First-principles data

* SiO2 (P42/mnm), on the lattice of GeO2: GLLB-SC conduction-band effective mass 0.35 mₑ [observed: SiO2 (amorphous): electron mass = 0.5 m_e (film, tunnelling effective mass, thermally grown thin oxide, Fowler-Nordheim tunnelling)]
* Zr4Hf5Ti3V4 (I4mm): TM density of states within about 0.4 eV of the Fermi energy 1.655 states/eV per atom